Computed values

Q: What does SevenNet-l3i5 (machine-learned potential) give for hexagonal KLaO2 [P6_3/mmc, No. 194]?
A: The G_Hill is 31.09 GPa, the E_VRH is 80.82 GPa, the elastic modulus C11 is 150.1 GPa, the elastic modulus C12 is 57.78 GPa, the elastic modulus C13 is 27.53 GPa and the elastic modulus C33 is 100.8 GPa.

Q: What does PBEsol give for tetragonal Hf4AgIn3 [I4/mmm, No. 139]?
A: The mean atomic volume is 20.2 A^3/atom.

Task: estimate the r2SCAN result for trigonal Mg2SiO4 [P-3m1, No. 164] (-0.75% strain applied along the [1-100] axis).
Answer: median optical excitation energy 13.27 eV, strain energy E_s 0.345 meV/atom and uniaxial stress (tension positive) -1.162 GPa

Task: estimate the r2SCAN result for tetragonal ordered Sr0.8Ca0.2O [I4/m, No. 87].
Answer: elastic modulus C13 49.54 GPa, elastic modulus C33 191.0 GPa, elastic modulus C44 58.27 GPa, Poisson's ratio ν_H in the Hill approximation 0.233, isotropic aggregate V_P 6.208 km/s and polycrystalline transverse sound velocity 3.664 km/s

Task: estimate the r2SCAN+D3(BJ)-ATM result for monoclinic C4H9NO4Se [Pc, No. 7] (at p = 3 GPa).
Answer: CBM effective mass 2.00 m_e

Q: What does MACE-MPA-0 (machine-learned potential) give for Ni8Ag [I4/mmm]?
A: The elastic modulus C44 is 114.8 GPa, the Poisson's ratio ν_H in the Hill approximation is 0.314, the isotropic aggregate V_P is 5.593 km/s, the polycrystalline transverse sound velocity is 2.914 km/s and the Θ_D (elastic) is 428.0 K.

Q: What does r2SCAN give for monoclinic Al7P6Sb [Cm, No. 8] (+1.5% strain applied along the [010] axis)?
A: The cell parameter a is 13.03 Å, the unit cell dimension b is 3.998 Å, the cell parameter along the c axis is 11.73 Å, the density is 2.709 g/cm³, the average nearest-neighbor distance is 2.387 Å and the d_min(P–first shell) is 2.355 Å.

Task: estimate the rev-vdW-DF2 result for monoclinic Mg2Ge3ZnO6 [Pm, No. 6].
Answer: formation energy per atom -1.70 eV per atom